gaseous SiHMeCl2, name: dichloro(methyl)silane by ωB97X-D3(BJ) → charge on the Si atom from Hirshfeld population analysis (HPA) 0.36 e, net Hirshfeld charge on the single-atom hydrogen ligand of the central silicon -0.06 e, methyl ligand Hirshfeld charge q(Me) -0.05 e, per-atom Cl Hirshfeld charge -0.12 e
scandium-doped wurtzite AlN (8.33% of cation sites), no applied stress, one quasirandom Al₄₄Sc₄N₄₈ supercell, lowest-energy route found for polarity inversion of 48 f.u., path unconstrained by r²SCAN+rVV10 (remark: not checked against measurements) → barrier height for polarization switching 83.0 meV per formula unit
gas-phase reaction CH3C(CH2)NC(CH3)NC(CH3)CH3 → CH3C(CH3)NC(CH3)NH + CH2CCH2 by optB88-vdW//PBE0-D3(BJ) (remark: not checked against measurements) → heat of reaction, ΔH, at 298 K 136.1 kJ mol⁻¹
ZnO (zinc(II) oxide) (space group P6₃mc), 30° 1/3⟨1-100⟩ partial dislocation on the basal plane, Burgers vector 1/3⟨1-100⟩, line along ⟨11-20⟩, glide plane (0001), core structure: glide set, unreconstructed, dipole array with cores 15 Å apart by r²SCAN (remark: not checked against measurements) → most acute bond angle at the zinc core 96 °, max. bond angle, Zn dislocation core 131 °, minimum Voronoi atomic volume deviation from the bulk value in the Zn dislocation core -2.1 %, max[(V_Voronoi − V_bulk)/V_bulk] over atoms at the Zn core 14.3 %
diamond-cubic Ge (space group Fd-3m), P on Ge's site next to a vacancy of Ge, at the measured lattice, charge -1, atom: Ge with 3 Ge at 2.50 to 2.51 Å, 2.0 Å from the defect by r²SCAN ΔSCF (remark: such values missed their lab check; the ground state's spin is unsure; one k-point can split like atoms by about 0.3 eV) → Ge 2p core-level shift relative to the perfect crystal -0.95 eV, Ge 2p initial-state CLS vs. defect-free bulk -0.93 eV, screening contribution to the Ge 2p binding-energy shift with respect to the pristine crystal -0.02 eV
Σ21 (4-21)[11-2] symmetric tilt grain boundary in fcc Rh by r²SCAN → shortest Rh–Rh interatomic distance 2.42 angstrom
step BH₃* + F* → BH₂* + HF* on Mo(110) with a preadsorbed F coverage of 7.1 nm⁻², slab cell with a surface area of 1.12 nm² by RPBE//rev-vdW-DF2 (remark: not checked against measurements; the layer rearranges into a higher form than its reference, and a lower one may exist; an adsorbed state may be short-lived) → ΔE_rxn (species adsorbed separately) 1.01 eV
H interstitial in an electrode/dielectric/electrode stack of amorphous ZrO₂ between TiN(001), at interface 1, 1.8 Å away from the last atomic plane of the electrode, 8.6×10¹³ cm⁻² by HSE06 (remark: one site in one model) → electrons donated by the defect to the electrode (Bader) 0.38, Bader charge on H -0.61 e
amorphous indium zinc oxide with an atomic In:Zn ratio of 1:2, O atom (bonded to 1 In and 3 Zn; 3.70 Å from the defect) at interstitial H (charge +1; as a hydroxyl; nearest metals Zn at 2.4 Å, Zn at 2.6 Å, Zn at 2.6 Å, In at 2.7 Å and In at 2.8 Å) by HSE06 on r²SCAN geometries (remark: such values missed their lab check; a learned potential made the glass) → C_Q(¹⁷O) 3.33 MHz
the reaction Al(CH3CH(CH2)CH3)3* → Al(CH3CH(CH2)CH3)2* + CH3CH(CH2)CH3* on Al-terminated θ-CuAl2(001) precovered with 15.9 Al per nm², 1.83 nm² cell by harmonic transition-state theory on optB88-vdW//rev-vdW-DF2 (remark: the same calculation in rev-vdW-DF2 missed its lab check on clean surfaces' barriers; the surface itself rearranges; a bond is so stretched that an adsorbate may be little more than its pieces; an adsorbed state may be short-lived; no saddle was found on the path; may be too fast, as any rise to the separated fragments isn't counted) → log10 k_fwd (s⁻¹) at 200 °C 13.0, log10 k_fwd (s⁻¹) at 300 °C 13.1, log10 k_fwd (s⁻¹) at 400 °C 13.1
monoclinic zirconium oxide, Mo-for-Zr substitution, M_tot = 0 μ_B at q = +2, M_tot = 1 μ_B at q = +1 by DD-r²SCAN (remark: such values missed their lab check) → free-to-bound emission linewidth at 0 K (electron capture in charge state +2) 0.58 eV
amorphous SiO2 with 4.1 OH per nm², etch step (*O)2SiF2 + HF(g) + iPrOH(g) → (*O)SiF3 + *OH + CH3(CH(CH3)(OH))(g) (HF breaking the Si-O back bond, with iPrOH as the proton's relay; once the site has reacted with 1 HF), at the Si that starts bonded to F at 1.57, F at 1.58, O at 1.60 and O at 1.61 Å, whose 1.61 Å bond breaks, 1.45 nm² cell by transition-state theory on r²SCAN+rVV10 (remark: this method missed its lab check on barriers; one patch of a glass that a learned potential made; one site of one small amorphous model; the products lie above the transition state; the surface is metastable, as it has a lower form) → log10 of the rate constant in s⁻¹ for reaction from the adsorbed state at 25 °C 5.8, log10 of the rate constant in s⁻¹ for reaction from the adsorbed state at 250 °C 8.9, log10 of the rate constant in s⁻¹ for reaction from the adsorbed state at 600 °C 10.6
GaAs (F-43m) with Se on 3.7% of the As sites (8.1×10²⁰ cm⁻³), periodic array of neutral dopants, at the undoped r2SCAN lattice, no spin-orbit coupling by r²SCAN (remark: the same calculation in HSE06 missed its lab check; the sampled k-points may miss some valleys) → electron Drude effective mass 0.212 m0, bare plasma frequency ω_p 2.30 eV
zinc-blende indium(III) phosphide (space group F-43m), Cl-for-P substitution, charge +2, atom: P with 4 In at 2.51 to 2.59 Å, 4.2 Å from the defect by r²SCAN → ground-state q_Bader(P) -0.81 e, defect-induced change in the Bader charge on phosphorus 0.01 e
amorphous In-Ga-Zn oxide (In:Ga:Zn = 1:4:1), O atom (of those within 4 Å) whose 1s level changes most at an O vacancy (charge 0) by LAK ΔSCF on r²SCAN geometries (remark: not checked against measurements; a learned potential made the glass; some sites include a lasting rearrangement of the glass) → O 1s ⟨ΔE_b⟩ over 8 sites (zero at the mean O binding energy of the film without defects) -0.23 eV, XPS binding-energy shift of O 1s from the oxygen average in the defect-free film (lowest value among 8 sites) -1.18 eV, O 1s core-level shift (CLS) from the mean O 1s BE of the defect-free film, maximum across 8 sites 0.27 eV, O 1s XPS BE shift variability between sites (1 SD, n = 8) 0.46 eV
Ga(acac)3 precursor on hydroxylated α-Al₂O₃(0001) (bridging OH density 15.3 per nm²), coverage 0.73 × 10¹⁴ cm⁻², molecular state by RPBE-D3//r²SCAN+rVV10 (remark: not checked against measurements) → adsorption energy E_ads (negative = exothermic) -1.06 eV
HfO2 (space group P42/nmc), Sn on Hf's site, in the growth that favours it most, with chemical potentials relative to the elements of 0 eV for Sn and -5.63 eV for Hf by r²SCAN with HSE06 band edges (remark: not checked against measurements) → ΔE_f(q = 0) with the Fermi energy at the VBM 0.57 eV, ΔE_f(q = -1) with the Fermi energy at the VBM 5.33 eV, ΔE_f(q = -2) with the Fermi energy at the VBM 9.18 eV, E_form (E_F at midgap) 0.57 eV
Al3Zr (space group I4/mmm), D023 structure by PBEsol + defect scattering theory (remark: not checked against measurements; this defect holds the excess only below a site fraction of about 2e-05 at 400 °C) → ρ_0 per at.% excess Al (dilute limit, Zr vacancies) 59.7 μΩ-cm
amorphous oxide with a metal composition of In:Ga:Zn = 2:1:2, O atom (neighbours Ga at 1.87 Å (which has 4 O), Ga at 1.88 Å (4 O), Zn at 2.16 Å (5 O); 1.51 Å from the defect) at an O vacancy (charge +2; the missing O was bonded to 2 In, 1 Ga and 1 Zn; nearest metals Zn at 1.9 Å, Ga at 2.0 Å, In at 2.4 Å, In at 2.6 Å and Ga at 3.3 Å) by LAK with a full core hole on r²SCAN geometries (remark: such values missed their lab check; a learned potential made the glass) → O K-edge XANES onset shift (same atom, with defect minus without) -0.47 eV, shift in the center of gravity of the O K-edge absorption relative to the same atom without the defect -0.67 eV
gas-phase dissociative ionization e⁻ + InMe2(dmae) → InMe2 + dmae⁺ (rearranged) + 2 e⁻, dmae: 2-dimethylaminoethoxo by ωB97M-V//ωB97X-D3(BJ) (remark: not checked against measurements) → reaction threshold energy from thermochemistry at 0 K 8.92 eV
beta-Si3N4 (space group P63/m), P on Si's site, charge 0, spin 1/2, about C1 symmetry, nucleus: N with 1 P at 1.67 Å and 2 Si at 1.74 to 1.76 Å, 1.67 Å from the atom with the most spin by HSE06 (remark: this charge is never the stable one) → ¹⁴N HFC principal value A_ii (lowest in magnitude) 60.9 MHz, principal component of A(¹⁴N) with the second-largest magnitude 61.4 MHz, largest-magnitude principal component of the nitrogen-14 hyperfine interaction 71.2 MHz, core-polarization contribution to the ¹⁴N isotropic hyperfine coupling constant -1.75 MHz
OSG (SiCOH) with a Si-CH₂-Si to Si-O-Si ratio of 1:3 (Si₃₂C₁₆O₄₈H₃₂ cell), reaction Si-O + NH3 → Si-NH2 + H-O of one molecule with one Si-O bond, lowest located in a site search for this bond type by r²SCAN on r²SCAN+rVV10 geometries (remark: the same calculation in r2SCAN+rVV10 missed its lab check on reaction energies; the glass is a bond-switching model) → E(product) − E(empty glass) − E(free molecule) 0.35 eV
AlF₃/α-AlF₃(01-12) with one AlF₃ unit added, reaction Al* + 3 F* + HCOOH(g) → AlF2(HCOO)(g) + HF(g) at the added Al atom (originally bonded to 5 F), 1.92 nm² slab cell by ωB97M-V//r²SCAN+rVV10 (remark: r2SCAN+rVV10 missed its lab check on which materials etch) → overall reaction energy, normalised to the number of atoms removed 2.98 eV
gallium dangling bond back-bonded to three nitrogen atoms near the interface of Al₂SiO₅ with the (0001) surface of GaN, 0.9 Å into the GaN from interface 1, the Ga face, (0001), of GaN against Al2SiO5, total charge +1, reaction: Ga-H + H on an anion → bare Ga + H2 by r²SCAN (remark: one path at one site in one model; not checked against measurements) → transition state (TS) energy with the zero set at the non-interacting neutral dangling bond, gas-phase H₂ and GaN valence-band-edge hole -1.63 eV, final-state energy minus the summed energies of the lone neutral dangling bond, gas-phase H₂ and a hole at the GaN valence band edge -1.78 eV
gallium-doped wurtzite Al₀.₇₅Sc₀.₂₅N (8.33% of cation sites), (0001) thin film under +1% biaxial strain, one quasirandom Al₃₂Sc₁₂Ga₄N₄₈ supercell, monodomain state by PBEsol (remark: not checked against measurements) → piezoelectric tensor element e33 2.55 C/m2, piezoelectric tensor element e31 -0.69 C/m2, piezoelectric tensor element e15 -0.22 C/m2, effective thin-film piezoelectric coefficient e31,f -2.22 C/m2
amorphous oxide with a metal composition of In:Ga:Zn = 3:1:2, In atom (bonded to 6 O; 3.03 Å from the defect) at interstitial H (charge +1; as a hydroxyl; nearest metals Zn at 2.2 Å, Ga at 2.5 Å, Ga at 2.8 Å, Zn at 2.8 Å and In at 3.0 Å) by LAK on r²SCAN geometries (remark: such values missed their lab check, which had only other elements; a learned potential made the glass) → ¹¹⁵In NQCC (C_Q) -286 MHz
isolated neutral Be–Mn atom pair, lowest-energy electronic state found by scalar-relativistic r²SCAN → HOMO level at 0.35 Å separation -4.18 eV, HOMO level at 0.4 Å separation -3.40 eV, HOMO level at 0.45 Å separation -2.79 eV, HOMO level at 0.5 Å separation -2.38 eV, HOMO level at 0.6 Å separation -2.03 eV, HOMO level at 0.7 Å separation -2.01 eV
bare, unpassivated NiSi(010) (space group No. 62, Pnma setting, b shortest), surface Si atom (bonded to 4 Ni and Si, and to Si of the adsorbate; 0.1 Å above the adsorbate-free surface's top heavy atom) beside reacted trisilylamine (split into H7NSi3 (on Ni and Si), H (on Si) and H (on Ni)), coverage 0.89 × 10¹⁴ cm⁻² by r²SCAN+rVV10 (remark: the thin slab distorts; the surface is metastable, as it has a lower form; other products may be lower) → smallest bond length d(Si–Ni) 2.26 angstrom, longest Si–Ni bond length 2.39 angstrom, r(Si-Si) 2.59 angstrom, bond length from surface Si to adsorbate Si 2.37 angstrom
HfAl (space group Cmcm), Al on Hf's site paired with one Hf vacancy by r²SCAN + transition-state theory with r²SCAN vibrations (remark: this method missed its lab check on diffusion in compounds; its lowest form is Al vacancy plus 2 × Al on Hf's site; a lower path may exist) → log10 of the defect diffusion coefficient along the a axis in cm²/s at 300 °C -19.6
SiCl₂F₂(ads) → SiClF₂(ads) + Cl(ads) on Si-terminated NbSi₂(10-12) by rev-vdW-DF2 (remark: not checked against measurements) → ΔE_rxn (species adsorbed separately) -1.07 eV
amorphous In-Ga oxide (In:Ga = 3:1), O atom (bonded to 2 In and 1 Ga; 2.73 Å from the defect) at an O vacancy holding one H (charge -1; as H on metal; the missing O was bonded to 2 In and 2 Ga; nearest metals Ga at 2.0 Å, In at 2.2 Å, In at 2.4 Å, Ga at 2.5 Å and Ga at 3.3 Å) by r²SCAN (remark: such values missed their lab check; a learned potential made the glass; it may ionize in a larger cell; metals trap two of the electrons, and in HSE06 such forms are almost never as stable as charge +1; includes a lasting rearrangement of the glass) → C_Q(¹⁷O) 4.82 MHz, quadrupole asymmetry parameter η 0.44
one Cu atom on free-standing 1L 1H-MoS₂ with a 21.8°-misoriented 5-7 tilt boundary with Mo-Mo bonds, in its adsorbed configuration by r²SCAN+rVV10 (remark: this method missed its lab check) → distance from the sheet's mid-plane 1.41 angstrom